Computed values

1. LiAuH2 in R-3m: PBEsol (remark: doubtful: the gap is so narrow that the bands may be inverted) directional harmonic mean hole mass ⟨1/m_h*⟩⁻¹ 0.082 m_e
2. LiCuAl2S4 in I-4: r2SCAN+D4 (remark: doubtful) directional harmonic mean hole mass ⟨1/m_h*⟩⁻¹ 1.567 m_e
3. Hg3Zn4Te7 in I-4m2, #119: r²SCAN directional harmonic mean hole mass ⟨1/m_h*⟩⁻¹ 0.124 m_e
4. ZnInAlSeTe3 in P1: vdW-DF2 directional harmonic mean hole mass ⟨1/m_h*⟩⁻¹ 0.250 m_e
5. AgH4MoNO4 in I-4, #82: rMGGAC (remark: doubtful) directional harmonic mean hole mass ⟨1/m_h*⟩⁻¹ 6.874 m_e
6. Sc3Al2N5 in C2/m: PBEsol directional harmonic mean hole mass ⟨1/m_h*⟩⁻¹ 0.425 m_e, isotropic shear modulus μ (Hill approximation) 159.2 GPa, E_VRH 386.0 GPa, Poisson's ratio (Voigt–Reuss–Hill average) 0.212, longitudinal sound speed in the polycrystalline material 10.11 km/s
7. SrSnSO6 in P312, #149: PBEsol (remark: doubtful) directional harmonic mean hole mass ⟨1/m_h*⟩⁻¹ 4.296 m_e
8. AgCuIn2Se4 in I-42m, #121: TASK directional harmonic mean hole mass ⟨1/m_h*⟩⁻¹ 0.227 m_e
9. BiAs2PS6 in Pm: r2SCAN+D3(BJ) (remark: doubtful: two programs disagree under rVV10) directional harmonic mean hole mass ⟨1/m_h*⟩⁻¹ 1.415 m_e
10. KMg4P3 in P4/mmm, #123: AM05 (remark: doubtful) directional harmonic mean hole mass ⟨1/m_h*⟩⁻¹ 0.743 m_e
11. Au3Al2GaSe6 in C2/m, #12: PBEsol (remark: doubtful) directional harmonic mean hole mass ⟨1/m_h*⟩⁻¹ 0.476 m_e
12. Al3Y2GaN6 in P-6m2: GAM directional harmonic mean hole mass ⟨1/m_h*⟩⁻¹ 1.405 m_e
13. Cd3Mg2SeTe4 in I-4m2: r²SCAN directional harmonic mean hole mass ⟨1/m_h*⟩⁻¹ 0.341 m_e
14. Pb5HgS6 in P-3m1, #164: GLLB-SC directional harmonic mean hole mass ⟨1/m_h*⟩⁻¹ 0.302 m_e
15. PbSbNO2 in Ima2, #46: r²SCAN directional harmonic mean hole mass ⟨1/m_h*⟩⁻¹ 0.677 m_e
16. GaAl6As7 in I-4m2, #119: r²SCAN directional harmonic mean hole mass ⟨1/m_h*⟩⁻¹ 0.252 m_e
17. FrRuCl2F4 in P-1, #2: HSE06 (remark: not the ground state; doubtful) directional harmonic mean hole mass ⟨1/m_h*⟩⁻¹ 2.159 m_e
18. Cs2ScBiTe4 in P2/m, #10: r²SCAN (remark: doubtful) directional harmonic mean hole mass ⟨1/m_h*⟩⁻¹ 0.356 m_e
19. CaHgSe2 in R-3m, #166: EV93 directional harmonic mean hole mass ⟨1/m_h*⟩⁻¹ 0.437 m_e
20. rock-salt TlCl: PBEsol directional harmonic mean hole mass ⟨1/m_h*⟩⁻¹ 0.408 m_e, isotropic shear modulus μ (Hill approximation) 7.65 GPa, E_VRH 20.68 GPa, second-order elastic constant C11 51.14 GPa, second-order elastic constant C12 9.43 GPa; vs measured: TlCl (Pm-3m): shear modulus 9.3 GPa, Young's modulus 24 GPa; TlCl (phase not stated): hole mass 0.98 m_e (transverse, polaron mass, 100 ellipsoid, at 5 K or lower, cyclotron resonance)
21. InSi2HS in P3m1: r2SCAN+rVV10 (remark: doubtful: two programs disagree under rev-vdW-DF2) directional harmonic mean hole mass ⟨1/m_h*⟩⁻¹ 0.337 m_e
22. Pb6SnSe7 in I4/mmm, #139: r²SCAN directional harmonic mean hole mass ⟨1/m_h*⟩⁻¹ 0.146 m_e
23. RbKZrF6 in P312: SCAN (remark: doubtful) directional harmonic mean hole mass ⟨1/m_h*⟩⁻¹ 5.852 m_e
24. InAl3Sb2As2 in Cm, #8: SCAN+rVV10 (remark: doubtful: the gap is so narrow that the bands may be inverted) directional harmonic mean hole mass ⟨1/m_h*⟩⁻¹ 0.157 m_e
25. Ga5As3Se3 in Pmm2, #25: HLE17 directional harmonic mean hole mass ⟨1/m_h*⟩⁻¹ 0.894 m_e
26. TiZrS3Se in Cm: r2SCAN+D3(BJ) directional harmonic mean hole mass ⟨1/m_h*⟩⁻¹ 0.271 m_e
27. Sr2MgSb2 in Cmc2_1, #36: r²SCAN directional harmonic mean hole mass ⟨1/m_h*⟩⁻¹ 0.344 m_e
28. Rb2InBiBr5Cl in P1, #1: PBEsol directional harmonic mean hole mass ⟨1/m_h*⟩⁻¹ 0.204 m_e, isotropic shear modulus μ (Hill approximation) 4.67 GPa, E_VRH 12.68 GPa, highest Gamma-point phonon wavenumber of the calculated cell 182.9 cm-1, ΔE_mix vs. R3 Rb2InBiCl6 and R3 Rb2InBiBr6 0.309 meV/atom, Poisson's ratio (Voigt–Reuss–Hill average) 0.358
29. LiSrSb in P6_3/mmc, #194: AM05 directional harmonic mean hole mass ⟨1/m_h*⟩⁻¹ 0.191 m_e
30. LaScInN3 in Imm2, #44: r2SCAN+rVV10 directional harmonic mean hole mass ⟨1/m_h*⟩⁻¹ 0.650 m_e
31. SrYAgSe3 in Cmcm, #63: r²SCAN directional harmonic mean hole mass ⟨1/m_h*⟩⁻¹ 0.478 m_e
32. CaMg2AsP in P3m1, #156, SL with (m, n) = (1, 1): MGGAC directional harmonic mean hole mass ⟨1/m_h*⟩⁻¹ 0.411 m_e